First-principles data

| Crystal | Symmetry | Theory | Result |
|---|---|---|---|
| Ba2Zn4Ga3Sn | P-4m2 | DFT (r2SCAN) | principal component of the electric field gradient at the barium site 3.79 ×10²¹ V/m²; Ba-site field-gradient asymmetry parameter 0.41; unsigned quadrupole coupling constant (QCC) of Ba 21.6 MHz; highest Ba NQR frequency 11.1 MHz; principal component of the electric field gradient at the tin site -15.5 ×10²¹ V/m²; Sn-site field-gradient asymmetry parameter 0.00 |
| tetragonal Pr-Co-In compound PrCoIn5 | P4/mmm | DFT (r2SCAN) | principal component of the electric field gradient at the cobalt site -0.15 ×10²¹ V/m²; Co-site field-gradient asymmetry parameter 0.00; unsigned quadrupole coupling constant (QCC) of Co 1.57 MHz; highest Co NQR frequency 0.336 MHz |